Task: estimate the r2SCAN result for a neutral Cu vacancy defect (Vac_Cu) in Ag5Cu2 (C2/m) (simulation box of 35 atoms).
Answer: average DOS within approximately ±0.4 eV of the Fermi level 0.277 states/eV per atom

Task: estimate the HSE06 result for Cs4H2FBr (Pmmm).
Answer: average bond length from F to its 6 closest atoms 3.148 Å

Q: What does PBEsol give for a Pt-for-In substitution (Pt_In) in tetragonal silver indium diselenide (on 1 of 8 sublattice sites)?
A: The substitution energy is 2.21 eV.

Q: What does PBEsol give for the (001) surface of ZrSi2O6 (C2/c) (7.6 Å film)?
A: The electron affinity χ is 2.89 eV.

Task: estimate the WC result for a (100)-oriented CuIn5 surface (I4/mcm) (t_film = 3.5 Å) (remark: doubtful).
Answer: average DOS within approximately ±0.2 eV of the Fermi level 0.390 states/eV per atom

Task: estimate the r2SCAN result for Sc2PdCu2 (I4/mmm).
Answer: average DOS within approximately ±0.2 eV of the Fermi level 0.411 states/eV per atom

Task: estimate the PBEsol result for the (100) surface of MgSnP (P4/nmm) (17.5 Å film).
Answer: calculated band gap Eg 0.00 eV

Q: What does PBE0 give for a neutral O vacancy (next to 1 Mg and 3 Zn) in MgZnO2 (P63mc) (32-atom cell)?
A: The calculated largest gap near EF is 3.193 eV and the calculated energy gap between occupied and unoccupied states is 3.193 eV.
When Mg0.5Zn0.5O (alloy) is measured, the band gap is 4.5 eV (film, metastable solid solution).